Eliashberg theory (on r²SCAN's linear response, with PBEsol's spin-orbit correction) gives HfVSi in P4/nmm a r2SCAN electronic specific heat coefficient γ, including any spin-orbit correction of 3.06 mJ/(mol K²), an anisotropic Eliashberg T_c (r2SCAN, with any spin-orbit correction) of 0.0 K, a r2SCAN e-ph coupling parameter λ (incl. SOC correction, if any) of 0.18, a T_c (iso. Eliashberg, r2SCAN, incl. any SOC correction) of 0.0 K, a λ_ep⟨(ħω)²⟩ of 167 meV² and an Allen-Dynes logarithmic average frequency ω_ln (r2SCAN, any SOC correction included) of 25.1 meV.

r²SCAN with the coupling to phonons gives Ca3Al2Ge2 in Immm a r2SCAN electronic specific heat coefficient γ, including any spin-orbit correction of 5.05 mJ/(mol K²).

r²SCAN with the coupling to phonons predicts that NaCl-type TmS has a r2SCAN electronic specific heat coefficient γ, including any spin-orbit correction of 3.40 mJ/(mol K²).

r²SCAN with the coupling to phonons gives Sc5GeS4 in I4/m a r2SCAN electronic specific heat coefficient γ, including any spin-orbit correction of 14.21 mJ/(mol K²).